First-principles data

r2SCAN+rVV10 gives the removal of one surface atom as AsF3(g) on F-covered GaAs(110) at a coverage of 17.7 F atoms/nm², starting from the clean surface (1.35 nm² surface cell) (remark: not checked against measurements; a rebuilt layer, which a real surface needn't reach; an upper bound) a ΔE_removal at the most favorable site found, with any ligands drawn from the surface of 1.33 eV.
HSE06//r2SCAN+rVV10 predicts that the removal of one surface atom as GeBr(g) on H-terminated Ge(110) surface, one H atop each top Ge atom, after Br substitution of 6.6 H nm⁻² (1.36 nm² surface cell) (remark: not checked against measurements; an upper bound) has a ΔE_removal at the most favorable site found, with any ligands drawn from the surface of 3.59 eV.
rev-vdW-DF2//r2SCAN+rVV10 gives the removal of one surface atom as PBr3(g) on Br-covered InP(110) at a coverage of 16.3 Br atoms/nm², starting from the clean surface (1.47 nm² surface cell) (remark: not checked against measurements; a lower structure may exist; a rebuilt layer, which a real surface needn't reach; an upper bound) a ΔE_removal at the most favorable site found, with any ligands drawn from the surface of 0.29 eV.
HSE06//r2SCAN+rVV10 gives the removal of one surface atom as NH3(g) on GaN(10-10) with all top-layer Ga capped by one F and all top-layer N by one H, plus 4.1 adsorbed HF per nm² (0.99 nm² surface cell) (remark: not checked against measurements; a rebuilt layer, which a real surface needn't reach; an upper bound) a ΔE_removal at the most favorable site found, with any ligands drawn from the surface of 3.35 eV.
rev-vdW-DF2//r2SCAN+rVV10 predicts that the removal of one surface atom as H2O(g) on reconstructed NH2-bearing α-cristobalite SiO2(101) carrying 0.6 adsorbed HCl per nm² (1.63 nm² surface cell) (remark: not checked against measurements; an upper bound; the surface is metastable, as it has a lower form) has a ΔE_removal at the most favorable site found, with any ligands drawn from the surface of 4.18 eV.
r2SCAN+rVV10 gives the removal of one surface atom as Rh(g) on F/Rh(100) with 0.9 F atoms nm⁻² adsorbed on the originally clean surface (1.15 nm² surface cell) (remark: not checked against measurements; an upper bound; its electronic state is in doubt) a ΔE_removal at the most favorable site found, with any ligands drawn from the surface of 6.32 eV.
r2SCAN+rVV10 predicts that the removal of one surface atom as CuF(g) on initially bare Cu(100), after adsorbing 11.8 F per nm² (1.01 nm² cell) (remark: not checked against measurements; a rebuilt layer, which a real surface needn't reach; an upper bound) has a ΔE_removal at the most favorable site found, with any ligands drawn from the surface of 3.67 eV.
RPBE//r2SCAN+rVV10 gives the removal of one surface atom as H2O(g) on hydroxylated α-Al2O3(1-102), with 4.1 terminal OH and 4.1 bridging OH per nm², after adsorbing 0.8 HF per nm² (1.22 nm² surface cell) (remark: not checked against measurements; an upper bound; the starting surface has a lower form) a ΔE_removal at the most favorable site found, with any ligands drawn from the surface of 1.17 eV.
RPBE//r2SCAN+rVV10 predicts that the removal of one surface atom as Nb(g) on F/Nb(110) with 13.0 F atoms nm⁻² adsorbed on the originally clean surface (0.92 nm² surface cell) (remark: not checked against measurements; an upper bound) has a ΔE_removal at the most favorable site found, with any ligands drawn from the surface of 7.95 eV.
HSE06//r2SCAN+rVV10 predicts that the removal of one surface atom as CCl4(g) on H-terminated 4H-SiC(000-1) (one H per top C) with 12.2 H per nm² replaced by Cl (0.98 nm² surface cell) (remark: not checked against measurements; a rebuilt layer, which a real surface needn't reach; an upper bound; on the hexagonally stacked one of this polytype's two terraces) has a ΔE_removal at the most favorable site found, with any ligands drawn from the surface of 9.26 eV.
r2SCAN+rVV10 predicts that the removal of one surface atom as SiF4(g) on restructured amorphous Si3N4 surface with F and NH, at a HF coverage of 6.9 nm⁻² (1.16 nm² surface cell) (remark: not checked against measurements; a rebuilt layer, which a real surface needn't reach; an upper bound; one patch of a glass that a learned potential made) has a ΔE_removal at the most favorable site found, with any ligands drawn from the surface of 3.70 eV.
HSE06//r2SCAN+rVV10 predicts that the removal of one surface atom as LaCl3(g) on reconstructed hydroxylated hexagonal La2O3(0001) with OH groups after adsorption of 5.0 HCl/nm² (1.20 nm² surface cell) (remark: not checked against measurements; a rebuilt layer, which a real surface needn't reach; an upper bound) has a ΔE_removal at the most favorable site found, with any ligands drawn from the surface of 5.12 eV.
HSE06//r2SCAN+rVV10 predicts that the removal of one surface atom as SiH(g) on Si0.5Ge0.5(100) with the buckled-dimer p(2×2) reconstruction, originally bare, with an adsorbed H density of 4.9 atoms nm⁻² (1.23 nm² surface cell) (remark: not checked against measurements; an upper bound; one random arrangement of the alloy) has a ΔE_removal at the most favorable site found, with any ligands drawn from the surface of 6.19 eV.
rev-vdW-DF2//r2SCAN+rVV10 gives the removal of one surface atom as CF(g) on diamond(100)-(2×1), with one H on each dimer atom, after replacing 1.0 H per nm² by F (1.01 nm² cell) (remark: not checked against measurements; an upper bound) a ΔE_removal at the most favorable site found, with any ligands drawn from the surface of 9.10 eV.
r2SCAN+rVV10 gives the removal of one surface atom as AuF(g) on F/Au(100) with 17.8 F atoms nm⁻² adsorbed on the originally clean surface (1.34 nm² surface cell) (remark: not checked against measurements; a rebuilt layer, which a real surface needn't reach; an upper bound) a ΔE_removal at the most favorable site found, with any ligands drawn from the surface of 3.08 eV.
r2SCAN+rVV10 predicts that the removal of one surface atom as H2O(g) on rearranged form of bare monoclinic ZrO2(001), after adsorbing 8.4 HCl per nm² (1.07 nm² cell) (remark: not checked against measurements; a rebuilt layer, which a real surface needn't reach; an upper bound) has a ΔE_removal at the most favorable site found, with any ligands drawn from the surface of 1.46 eV.